DFT results

Task: estimate the r2SCAN+rVV10 result for thorium nitride iodide (space group P4/nmm, #129).
Answer: atomic volume 26 Å3/atom

Q: What does r2SCAN give for Zn2GeTe4 (space group I-42m)?
A: The formation energy is -0.3 eV per atom.

Task: estimate the r2SCAN+rVV10 result for Al7Ga8ZnAg16Te32 (space group I-4, #82).
Answer: magnetic moment 0.0 μB per atom

Q: What does r2SCAN+rVV10 give for rhenium aluminum germanide (ReAlGe) (space group I4mm, #107)?
A: The volumetric mass density is 11.20 g/cm^3, the E_compound − E_competing phases is -42 meV/atom and the crystal binding energy relative to isolated atoms is 5.54 eV per atom.

Task: estimate the r2SCAN result for palladium zirconium oxide (PdZr7O16) (space group P1, #1).
Answer: volumetric mass density 6.06 g/cm^3, E_compound − E_competing phases 56 meV/atom and crystal binding energy relative to isolated atoms 7.00 eV per atom

Q: What does r2SCAN+rVV10 give for strontium arsenide (Sr2As) (space group I4/mmm, #139) (remark: with most of the surface rearranged)?
A: The equilibrium crystal shape (ECS) elongation is 1.41, the degree of flatness of the equilibrium particle shape is 1, the area fraction of the dominant facet family in the Wulff shape is 36 %, the Wulff-averaged surface energy is 0.52 J/m², the 5 nm particle formation energy is -0.927 eV per atom and the Wadell sphericity of the Wulff polyhedron is 0.92.

Q: What does r2SCAN give for HfNiSi (space group Pnma)?
A: The atomic volume is 14 Å3/atom.

Task: estimate the r2SCAN+rVV10 result for Ge2AsTe4 (space group C2/m).
Answer: formation energy 0.0 eV per atom

Q: What does r2SCAN give for the (130) facet of Pd5Sn2 intermetallic (space group Ibam, #72)?
A: The surface energy γ is 1.2 J/m².

Q: What does a search for surface states (r2SCAN+rVV10) give for SnGa4Sb2Te (space group I-42m, #121) (remark: may differ on a face or cut of like energy; a narrow gap among heavy atoms, without spin-orbit coupling)?
A: The calculated intrusion of empty surface bands into the bulk gap is 0.00 eV, the calculated band gap narrowing due to occupied surface states is 0.00 eV and the calculated part of the energy gap E_g taken up by surface states is 0.00 eV.

Q: What does r2SCAN give for ruthenium silicide (RuSi2) (space group Cmce, #64)?
A: The formation energy is -0.6 eV per atom.
In the lab, RuSi2 (phase not stated) shows a formation enthalpy of -16 kcal/mol (298 K).

Q: What does r2SCAN give for Li3LaPt2 intermetallic (space group P6/mmm, #191)?
A: The magnetic moment is 0.0 μB per atom.

Q: What does r2SCAN give for Ta5Rh intermetallic (space group C2/m, #12)?
A: The incompressibility is 223 GPa.

Q: What does r2SCAN give for the (110) facet of niobium oxide (Nb4O5) (space group P42/nmc, #137)?
A: The surface energy γ is 1.9 J/m².

Q: What does r2SCAN+rVV10 give for copper zinc indium sulfide (Cu2ZnIn2S5) (space group Cm, #8)?
A: The magnetic moment is 0.0 μB per atom.

Q: What does r2SCAN give for GeSiTe3 (space group P-31m, #162)?
A: The atomic volume is 30 Å3/atom.